- Pb3SnSeSTe2 (Pm), Pm order with 20% unlike pairs: r²SCAN energy relative to the Pm order with 40% unlike pairs -0.712 meV/atom